{"formula": "Ti2PdC", "sg": "P63/mmc", "case": "(10-10) surface, ending in Pd (out of Ti2Pd) over 2 Ti (out of Ti2Pd) and 2 C", "xc": "r²SCAN", "surface energy [J/m2]": 1.97}
{"formula": "Y4CN", "sg": "Imma", "case": "(011) surface, ending in half a plane of C over 3 Y", "xc": "r²SCAN", "surface energy [J/m2]": 1.47}
{"formula": "X2-erbium monosilicate(20-1) surface", "case": "O termination above O", "xc": "r²SCAN", "surface energy [J/m2]": 1.17}
{"formula": "CuSe", "sg": "Cmcm", "case": "(110) surface, ending in Cu over 2 Cu", "xc": "r²SCAN", "surface energy [J/m2]": 0.35}
{"formula": "SrCu2O2(101) surface", "sg": "I4_1/amd, No. 141", "case": "a half layer of Cu termination above SrO", "xc": "r²SCAN", "surface energy [J/m2]": 1.04}
{"formula": "barium orthogermanate(001) surface", "sg": "P2_1/c, No. 14", "case": "Ba termination above O", "xc": "r²SCAN", "surface energy [J/m2]": 0.65}
{"formula": "3R-CuRhO2(01-12) surface", "case": "O termination above CuRh", "xc": "r²SCAN", "surface energy [J/m2]": 1.16}
{"formula": "SrCaO2", "sg": "R-3m", "case": "(21-34) surface, ending in SrCaO2 over SrCaO2", "xc": "r²SCAN", "surface energy [J/m2]": 1.06}
{"formula": "ZrSnF6", "sg": "P2/c", "case": "(010) surface, ending in Sn over 2 F", "xc": "r2SCAN+rVV10", "surface energy [J/m2]": 0.23}
{"formula": "LaIrSiN(101) surface", "sg": "P4/nmm, No. 129", "case": "La termination above Ir", "xc": "r²SCAN", "surface energy [J/m2]": 1.76}
{"formula": "barium titanate(110) surface", "sg": "C222_1, No. 20", "case": "BaO (out of Ba2Ti2O2) termination above 2 O, BaTi2O (out of Ba2Ti2O2) and 4 O", "xc": "r²SCAN", "surface energy [J/m2]": 1.00}
{"formula": "Sc4PdAgZn2(0001) surface", "sg": "R-3m, No. 166", "case": "a half layer of Ag termination above Sc", "xc": "r²SCAN", "surface energy [J/m2]": 1.40}
{"formula": "NH4BPO4F(110) surface", "sg": "P2_13, No. 198", "case": "2 H (out of 3 H) termination above a half layer of N2O2, H, H (out of 3 H) and H", "xc": "r²SCAN", "surface energy [J/m2]": 0.48}
{"formula": "Ca2V3O8(100) surface", "sg": "C2/m, No. 12", "case": "Ca termination above 4 O", "xc": "r2SCAN+U", "surface energy [J/m2]": 1.10}
{"formula": "HoCd2(10-11) surface", "sg": "P6/mmm, No. 191", "case": "Cd termination above Ho", "xc": "r²SCAN", "surface energy [J/m2]": 0.97}
{"formula": "Ba2Nd2Cu2Ti2O11(112) surface", "sg": "P4/mmm, No. 123", "case": "Cu termination above O (out of TiO2), a half layer of Ba2O2, 2 O, TiO (out of TiO2) and Nd2O", "xc": "r²SCAN", "surface energy [J/m2]": 1.19}
{"formula": "α-ThSi2-type lanthanum digermanide(001) surface", "case": "Ge termination above La", "xc": "r²SCAN", "surface energy [J/m2]": 0.79}
{"formula": "BaCaCoN2(100) surface", "sg": "C2/m, No. 12", "case": "N termination above Ba", "xc": "r²SCAN", "remark": "The ionisation energy lies outside the usual range, so it may be wrong", "surface energy [J/m2]": 0.62}
{"formula": "La2Al2Ge3", "sg": "C2/m", "case": "(001) surface, ending in Ge over Al", "xc": "r²SCAN", "surface energy [J/m2]": 0.87}
{"formula": "Zr3Pd4Bi2Sb2(001) surface", "sg": "I-42m, No. 121", "case": "a half layer of ZrBi2 termination above 2 Pd", "xc": "r²SCAN", "surface energy [J/m2]": 1.37}
{"formula": "Mo3B2(100) surface", "sg": "P4/mbm, No. 127", "case": "Mo termination above B", "xc": "r²SCAN", "surface energy [J/m2]": 3.25}
{"formula": "Sr3Au4Sn4(114) surface", "sg": "Immm, No. 71", "case": "Au termination above Au and Sn", "xc": "r²SCAN", "surface energy [J/m2]": 0.52}
{"formula": "Ag2Pd(SO4)2(010) surface", "sg": "P-1, No. 2", "case": "O termination above AgSO", "xc": "r²SCAN", "surface energy [J/m2]": 0.45}
{"formula": "NiSi2", "sg": "Fm-3m", "case": "(110) surface, ending in NiSi2 over NiSi2", "xc": "r²SCAN", "surface energy [J/m2]": 1.22}